DFT-PBE predicts that AgIr (space group P4/nmm) (2 + 2 superlattice) has a resistivity times mean free path, ρλ (mean over directions) of 12.24 10⁻¹⁶ Ω m², a resistivity times mean free path, ρλ (in the basal plane) of 10.29 10⁻¹⁶ Ω m², a resistivity times mean free path, ρλ (along c) of 19.74 10⁻¹⁶ Ω m², a Poisson's ratio (Hill average) of 0.307, a longitudinal speed of sound in a polycrystal of 4.115 km/s and a transverse speed of sound in a polycrystal of 2.173 km/s.